Computed values

non-crystalline In–Ga–Zn oxide with [In]:[Ga]:[Zn] = 1:1:2, O atom (neighbours Zn at 1.88 Å (which has 3 O), Zn at 1.99 Å (4 O), In at 2.25 Å (6 O), In at 2.53 Å (5 O); 2.4 Å from the defect) at an O vacancy (charge +2; the missing O was bonded to 1 Ga and 3 Zn; nearest metals Zn at 2.1 Å, Zn at 2.3 Å, Ga at 2.9 Å, Zn at 2.9 Å and Zn at 3.4 Å) by r2SCAN ΔSCF (remark: not checked against measurements; a learned potential made the glass; without the cell's charged background, about 0.2 eV higher per unit of positive charge) => O 1s binding energy relative to the average for oxygen in the defect-free film 0.53 eV
Al(C2H5)3_ad → Al(C2H5)2_ad + C2H5_ad on Ta-precovered Al3Ta(110) (Al-term., 17.9 Ta_ad/nm²), supercell area of 1.4 nm² by optB88-vdW//rev-vdW-DF2 (remark: the same calculation in rev-vdW-DF2 missed its lab check on clean surfaces' barriers; an adsorbed state may be short-lived; it may split as it lands; no saddle, as the path falls straight to the products; the top lies below the separated reactants or products) => energy barrier of the proposed pathway from the adsorbed reactant -0.08 eV
V_O defect in the interface region of a-HfO2 on a-Al2O3, within a-Al2O3, 3.0 Å beyond interface 1, first shell of 3 Al by TASK (remark: one site in one model; a lower structure may be missing; the same calculation in HSE06 missed its lab check) => thermodynamic charge-state transition energy (+2/0) measured from the valence band top of amorphous HfO2 3.91 eV
non-crystalline In–Ga–Zn oxide with [In]:[Ga]:[Zn] = 2:1:1, Zn atom (bonded to 4 O and 1 H; to 4 O without the defect; 2.10 Å from the defect) at an O vacancy with one H 2.6 Å away (charge -1; as H on metal; the missing O was bonded to 1 In, 1 Ga and 2 Zn; the metals nearest to the vacant site are Ga at 1.6 Å, In at 1.7 Å, Zn at 2.2 Å, Zn at 2.3 Å and Zn at 3.6 Å) by r²SCAN (remark: not checked against measurements; a learned potential made the glass; metals trap two of the electrons, and in HSE06 such forms are almost never as stable as charge +1; without the cell's charged background, about 0.2 eV higher per unit of positive charge; with the core hole its sign may differ) => initial-state Zn 1s core-level binding energy shift relative to the Zn average in the defect-free film -0.16 eV, initial-state Zn 1s core-level binding energy shift relative to the same atom in the defect-free structure -0.16 eV
aluminium arsenide in F-43m, one-dimensional strain normal to (100), laterally clamped by r²SCAN => d(Al–As) of the most stretched bond at tensile strain ε = 0% 2.457 Å, d(Al–As) of the most stretched bond at tensile strain ε = 1.2% 2.467 Å, d(Al–As) of the most stretched bond at tensile strain ε = 3% 2.482 Å, d(Al–As) of the most stretched bond at tensile strain ε = 6% 2.508 Å, d(Al–As) of the most stretched bond at tensile strain ε = 9% 2.533 Å, d(Al–As) of the most stretched bond at tensile strain ε = 12% 2.560 Å
Si0.5Ge0.5(100)-(2×1):H (one H per dimer atom), etch step (*Ge)(*Si)Ge(OH)2 + H2O(g) → (*Si)Ge(OH)3 + *GeH (H2O breaking the Ge-Ge back bond; once the site has reacted with 1 H2O), Ge site (starting bonds O 1.79, O 1.80, Si 2.40, Ge 2.44 Å) whose 2.44 Å bond is broken, cell area 1.22 nm² by rev-vdW-DF2//r2SCAN+rVV10 (remark: r2SCAN+rVV10 missed its lab check on barriers; one random arrangement of the alloy) => activation barrier relative to the adsorbed reactants 1.66 eV, E(TS) − E(separated reactants) 1.18 eV, back-reaction barrier 0.83 eV
reaction H2* → 2 H* on Si-terminated C54-TiSi2(111) precovered with 10.3 Cl per nm², supercell area of 1.36 nm² by rev-vdW-DF2 (remark: the layer has a lower arrangement that the search missed; the barrier may be far too high, as the path may not begin at the reactant's lowest pose; the surface itself rearranges; counts from the reactant's rearranged layer; the top may be too high, as its layer is in a higher form than the reactant's; may include a further rebuilding of the surface) => transition-state H–H bond length for the bond being broken 1.14 Å, imaginary frequency of the transition state (magnitude, rigid slab) 825 cm-1, net Bader charge of the adsorbate at the transition state -0.46 e, ΔZPE‡ (forward) 0.01 eV
non-crystalline In-Zn oxide of metal composition In:Zn = 5:1, In atom (with a share of the trapped electrons; neighbours O at 2.14, 2.16, 2.17 and 2.18 Å; nearest metal In at 3.05 Å; 5.47 Å from the defect) at interstitial H (charge -1; as a hydroxyl; nearest metals In at 2.6 Å, In at 2.7 Å, In at 2.7 Å, In at 3.0 Å and In at 3.1 Å) by HSE06 on r2SCAN geometries (remark: such values missed their lab check, which had only other elements; a learned potential made the glass; it may ionize in a larger cell; metals trap two of the electrons, and in HSE06 such forms are almost never as stable as charge +1; includes a lasting rearrangement of the glass) => C_Q (e²qQ/h) of ¹¹⁵In -89 MHz, η (EFG) 0.47
a Si dangling bond (backed by two Si and one O) near the interface of HfSiO4 on Si(001), 0.7 Å into the Si from interface 1, the upper (001) face of Si against HfSiO4, total charge 0, reaction: among the atoms of Si• + HCl, a step that breaks O-Hf and O-H and forms Si-H and Si-Cl by HSE (remark: one path at one site in one model; a more direct path may be much lower; not checked against measurements) => back-reaction barrier, Eb,rev 1.27 eV
reaction SiH3CH3* → SiH2CH3* + H* on Si-terminated CoSi2(111) precovered with 6.3 CH2CHCH2 per nm², supercell area of 1.12 nm² by rev-vdW-DF2 (remark: this method missed its lab check on clean surfaces' barriers; the surface itself rearranges; the layer rearranges into a higher form than its reference, and a lower one may exist; the search may have missed a lower arrangement of the layer; no saddle was found on the path) => highest energy on the proposed pathway, referenced to products adsorbed on separate slabs 1.53 eV
(2×1)-reconstructed Si(100) surface with each dimer atom capped by one F, C atom (bonded to 3 H and N; C-N 1.47 Å; one of 2 alike) of intact adsorbed ZrCp(NMe2)3, at a coverage of 0.85/nm² by PBEsol ΔSCF on r2SCAN+rVV10 geometries (remark: its lab check passed, but had no case like this; at best metastable, as a reacted form is lower) => BE(C 1s) relative to E_vac of the surface prior to adsorption (single-line experimental calibration) 291.21 eV
the gas-phase protolysis SiHCl3 + CH3SH → SiCl3SCH3 + H2 by CCSD(T)//ωB97X-D3(BJ) => molar reaction enthalpy ΔrH at T = 298 K -49.3 kJ mol⁻¹
monoclinic gallia, complex formed by a Zr atom occupying a Ga lattice site and a Ga-site vacancy, at Ga sites with 4 O neighbors (average 1.84 Å) and 4 O neighbors (average 1.84 Å), spin moment 2 μB in the 0 charge state and 1 μB in the -1 charge state by HSE (remark: it has rearranged away from the named sites; one charge is never the lowest (negative U); the carrier changes its orbital on the way; the host also self-traps holes; from an extrapolated curve; such barriers missed their lab check, and real ones can be far lower) => ΔEb for hole capture, q = -1 (classical, from potential energy curves along the configuration coordinate) 0.09 eV
(Zn, Zr) co-doped layered hexagonal AlN with 8.33% Zn and 8.33% Zr on the cation sites, layers held flat, film constrained in plane to the (0001) net of the wurtzite phase, equibiaxial strain -1%, alloy modeled by one Al40Zn4Zr4N48 SQS by HSE06 on r2SCAN+rVV10 geometries (remark: this method missed its lab check) => calculated bandgap (counting any defect levels) 2.9 eV
inward transport of atomic sulfur at the IrSi (011) facet terminated by silicon, b < a < c, S coverage 1.3 nm⁻², from the lowest-energy adsorption site to the lowest-energy site at depth ≤ 2.15 Å by RPBE + harmonic transition-state theory on rescaled rev-vdW-DF2 geometries and vibrations (remark: not checked against measurements; a whole plane shifted sideways, so it may depend on the slab's size; a lower route may have been missed; the saddle leads to a state with a displaced host atom) => base-10 logarithm of the rate constant in s⁻¹ at 200 °C -33.0, base-10 logarithm of the rate constant in s⁻¹ at 300 °C -25.0, base-10 logarithm of the rate constant in s⁻¹ at 400 °C -19.4
a single Ru adatom at a B step (with a triangular microfacet), with Ta in every third site of its edge, of Ru(0001) by r2SCAN+rVV10 (remark: the program warned about an electronic state; the slab's magnetism may be an artefact; the added element's arrangement is assumed) => energy at the lower step edge relative to the terrace -0.633 eV
bilayer of GaSe-type Ga2SSe (S-Ga-Ga-Se from the bottom) on GaSe-type Ga2SSe (Se-Ga-Ga-S from the bottom) in AbbA AbbA stacking, stacking listed bottom to top, anions in uppercase by HSE06-D3(BJ) on r2SCAN+rVV10 geometries (remark: not checked against measurements; sensitive to the layer spacing, which this method didn't relax) => stacking energy relative to AbbA BccB 99.34 meV per unit cell
the first intermediate in the aqueous cleavage of the Si-N bond of Si(NHSiH3)2(NH2)-NH2 (a cluster model of silicon nitride) by H3PO4, 3 further explicit waters, etchant at 1 mol/L, associative path; at this point: adduct by ωB97M-V/SMD//B3LYP-D4 => Si-N Wiberg bond order (bond to the leaving group) 0.74, IAO-derived charge of the silicon center 1.71 e, IAO partial charge of the leaving nitrogen atom -1.00 e, Si-O Wiberg bond order (new bond) 0.46
one rhenium atom on an unsupported 1H-phase WSe2 monolayer with one selenium vacancy on the upper side, relaxed adsorption geometry, approach from above, periodic sheet of 80 atoms by r2SCAN+rVV10 => highest occupied level relative to vacuum on the atom side -5.06 eV, ε_LUMO relative to E_vac on the atom's side -3.58 eV
perovskite SrTiO3 with 4 Ba for Sr in 8 formula units, one quasi-random cell, (111) film at 0% biaxial strain, space group Cc, pseudocubic axes a ≤ b ≤ c by DFT-LDA (remark: the same calculation in r2SCAN+rVV10 missed its lab check; for one orientation of the dopants; the cell is polar, so this may be a frozen ferroelectric's response; r2SCAN+rVV10 missed a lab check of how strain shifts anatase's soft mode; omits the quantum motion that keeps real SrTiO3 non-polar) => soft phonon frequency for polarization along a 82 cm-1, soft-mode frequency (E ∥ b) 82 cm-1, c-axis soft-mode frequency 82 cm-1, soft-mode fraction of the ionic dielectric tensor component ε_ion,aa 0.53, relative weight of the soft mode in the phonon part of the permittivity (E ∥ b) 0.14, relative contribution of the soft mode to the lattice dielectric constant along c 0.14
gallium(III) nitride, complex formed by an As atom occupying a N lattice site and a Li interstitial, lowest formation energy configuration for each q by HSE (remark: the pair may not be bound; not checked against measurements) => (+2/+1) charge transition level above the VBM at -1.5% hydrostatic volume change 0.051 eV, (+2/+1) charge transition level above the VBM at +1.5% hydrostatic volume change 0.063 eV, Fermi level above EV at which the stable charge state changes between +2 and +1, with -2% biaxial strain in the (001) plane 0.053 eV, Fermi level above EV at which the stable charge state changes between +2 and +1, with +2% biaxial strain in the (001) plane 0.091 eV, CTL (+2/+1) from the valence band edge at -1% strain, [100] uniaxial loading, most favourable orientation 0.045 eV, CTL (+2/+1) from the valence band edge at +1% strain, [100] uniaxial loading, most favourable orientation 0.047 eV
SrTiO3 in the cubic Pm-3m structure with 2.08% of the O atoms replaced by H (1.0×10²¹ cm⁻³), neutral dopants in a periodic supercell, undoped r2SCAN lattice parameters by r²SCAN (remark: not checked against measurements) => spin–orbit coupling (SOC) contribution to the Fermi level position above the conduction band bottom for rigid-band filling of the pure host to the same electron density 0.010 eV
added chlorine atom in amorphous Ta4N, in one cell, at the highest saddle of the easiest endless path, with nearby atoms Ta 2.47, Ta 2.47, Ta 2.49, Ta 2.51, Ta 2.62, Ta 2.98 Å away by r²SCAN (remark: a learned potential made the glass; no mode is imaginary here, as the unstable one also moves the host) => vibration frequency of the softest of the three chlorine modes in a static host 87 cm-1, partial-Hessian vibrational frequency (only the Cl atom displaced, middle of three modes) 248 cm-1, highest of the three Cl vibrational frequencies with host atoms fixed 314 cm-1
gaseous Si2H3, name: disilenyl radical by binary-encounter-Bethe (BEB) theory on G0W0 levels//ωB97X-D3(BJ) (remark: not checked against measurements) => total electron ionization cross section at 70 eV 9.18 Å², total electron ionization cross section at 100 eV 8.24 Å², total electron ionization cross section at 200 eV 5.84 Å², total electron ionization cross section at 500 eV 3.14 Å², total electron ionization cross section at 1000 eV 1.83 Å²
amorphous SiO2 with 4.1 OH per nm², reaction O-H* + O-Y(MeCp)2* → (O)2Y(MeCp)* + MeCpH (later ligand exchange; following O-H* + Y(MeCp)3 → O-Y(MeCp)2* + MeCpH; the grafted Y is bonded to one O and one OH of the surface), 1.45 nm² cell by r2SCAN+rVV10 (remark: not checked against measurements; one patch of a glass that a learned potential made) => reaction energy to the separated products 1.89 eV, reaction energy, separated-product limit, at the best site found 1.24 eV, ΔEr to the adsorbed state, before desorption 0.01 eV, desorption energy of the gas-phase product 1.89 eV
non-crystalline In–Ga–Zn oxide with [In]:[Ga]:[Zn] = 3:1:1, O atom (bonded to 2 In and 1 Ga at 1.83 to 2.19 Å), quenched sample no. 5, free of defects by LAK on r2SCAN geometries (remark: such values missed their lab check; a learned potential made the glass) => ¹⁷O quadrupolar coupling constant C_Q 4.49 MHz
2H-MoS2 in P63/mmc, P on S's site next to Re on Mo's site, 2H polytype, at the measured lattice, charge 0, atom: S with 1 Re at 2.38 Å and 2 Mo at 2.40 to 2.41 Å, 2.4 Å from the defect by PBEsol ΔSCF on r2SCAN geometries (remark: such values missed their lab check, which had only other elements) => S 2p core-level shift relative to the perfect crystal 0.25 eV
non-crystalline In-Ga oxide of metal composition In:Ga = 3:1, O atom (bonded to 3 In and 1 Ga; 2.47 Å from the defect) at interstitial H (charge +1; as a hydroxyl; nearest metals Ga at 2.5 Å, In at 2.5 Å, In at 2.6 Å, In at 2.6 Å and In at 3.1 Å) by r²SCAN (remark: not checked against measurements; a learned potential made the glass; without the cell's charged background, about 0.2 eV higher per unit of positive charge; with the core hole its sign may differ) => initial-state O 1s core-level binding energy shift relative to the O average in the defect-free film 0.17 eV, initial-state O 1s core-level binding energy shift relative to the same atom in the defect-free structure 0.00 eV
V_O defect in the vicinity of the polar-face 4H-SiC/nitrided SiO2 interface, 2.1 Å into the amorphous SiO2 from interface 1, the Si face, (0001), of 4H-SiC against nitrided SiO2, total charge 0, reaction: Si-Si + HF → Si-F + H-Si by RPBE (remark: one path at one site in one model; an end point may not be fully relaxed; not checked against measurements) => forward reaction barrier 0.96 eV, back-reaction barrier, Eb,rev 2.87 eV, total-energy change from initial to final state -1.92 eV
a free-standing (110) film of 6 cation layers cut from rutile (P42/mnm) TiO2, 2×1 cell, bare, doped with 1 Ta for Ti and 1 N for O per 38 Å² cell, dopants in the second cation layer by one-shot HSE06 on r2SCAN+rVV10 orbitals and geometries (remark: not checked against measurements; one-shot gaps come out too wide in this compound; the k-mesh can miss a band edge) => dopant-side electron affinity 4.47 eV, electron affinity Eea of the film face away from the dopants 4.36 eV, calculated bandgap (counting any surface states) 3.7 eV
polar orthorhombic Hf0.5Zr0.5O2(111) thin film (space group Pca2_1) with platinum (111) top and bottom electrodes shorted together, 6 cation planes thick, ordered alloy, fcc Pt strained to fit the film, abrupt single-domain model, polarization counted from cubic fluorite, with Al in place of all the outermost cations and 1/2 O removed for each outermost cation at its top interface, polarized away from the top interface by LDA on r2SCAN+rVV10 geometries (remark: the same calculation in HSE06 missed its lab check; an electrode reconstructed) => n-type Schottky barrier with polarisation pointing away from the interface 2.05 eV, Φn (P pointing toward the interface) 1.98 eV, φBp at the interface where P points from the electrode into the film 1.87 eV, Φp (P pointing toward the interface) 1.94 eV
intermediate in the aqueous cleavage of the Si-O bond of Si-OH at a bridgehead of the cage Si(OSiH2O)3SiH (a cluster model of SiO2) by OH⁻, 3 further explicit waters, etchant at 1 mol/L, associative path; at this point: adduct by ωB97M-V/SMD//B3LYP-D4 => Si-O Wiberg bond order (bond to the leaving group) 0.69, IAO-derived charge of the silicon center 1.85 e, IAO partial charge of the leaving oxygen atom -0.88 e